When the Al₃Au₂Ba (110) surface [C2/m] (4.2 Å film) is calculated with DFT (r2SCAN), the DOS within ~0.2 eV of EF is 0.366 states/eV per atom.
When the Sc₃Te₂Se₂ (110) surface [C2/m] (3.7 Å film) is calculated with hybrid DFT (HSE06), the DOS within ~0.2 eV of EF is 0.644 states/eV per atom.
We ran DFT (PBEsol) on the (110) surface of RhO2 [Pa-3] (3.4 Å film) and found that its DOS within ~0.2 eV of EF is 0.384 states/eV per atom.
We ran DFT (PBEsol) on RhAg3Zn4 [P4/mmm] and found that its DOS within ~0.2 eV of EF is 0.252 states/eV per atom.
We ran DFT (r2SCAN) on the SnPdMgLi (110) surface [F4̄3m] (6.8 Å film) and found that its DOS within ~0.2 eV of EF is 0.385 states/eV per atom.
When the Ga₃Pt₂Mg₄ (001) surface [C2/m] (10.9 Å film) is calculated with DFT (r2SCAN) (remark: doubtful), the DOS within ~0.2 eV of EF is 0.378 states/eV per atom.
We ran AM05 on the Ru₅Ta (101̄0) surface [P6̄2m] (16.4 Å film) and found that its DOS within ~0.2 eV of EF is 1.071 states/eV per atom.
We ran DFT (r2SCAN) on ZnLaAsN [R3m] and found that its DOS within ~0.2 eV of EF is 0.811 states/eV per atom and its mean carrier speed at the Fermi energy is 2.660 10⁵ m/s.
We ran SOGGA on ZnCoTi₂ [P4/mmm] and found that its DOS within ~0.2 eV of EF is 0.936 states/eV per atom and its mean carrier speed at the Fermi energy is 2.547 10⁵ m/s.
When the (10-10) surface of Hf2Zr3N4 [P-3m1] (11.1 Å film) is calculated with BEEF-vdW, the DOS within ~0.2 eV of EF is 0.570 states/eV per atom.
When the Pt₆Ba₂SiAs (112̄0) surface [R3̄m] (6.7 Å film) is calculated with HISS, the DOS within ~0.2 eV of EF is 0.360 states/eV per atom.
We ran N12 on the HfCuP₂ (100) surface [P4/nmm] (10.6 Å film) and found that its DOS within ~0.2 eV of EF is 0.348 states/eV per atom.
When the AlCu₂Zr₅ (100) surface [I4/mmm] (8.6 Å film) is calculated with hybrid DFT (HSE06), the DOS within ~0.2 eV of EF is 0.800 states/eV per atom.
When a sheet of WReSe4 [Pmmn] (3 layers) is calculated with HSE06+D3(BJ), the DOS within ~0.2 eV of EF is 0.315 states/eV per atom.
When the PdTi (110) surface [P4/mmm] (21.7 Å film) is calculated with DFT (PBEsol), the DOS within ~0.2 eV of EF is 1.279 states/eV per atom.
When the ZnCaBa (010) surface [C2/m] (6.7 Å film) is calculated with hybrid DFT (HSE06), the DOS within ~0.2 eV of EF is 0.899 states/eV per atom.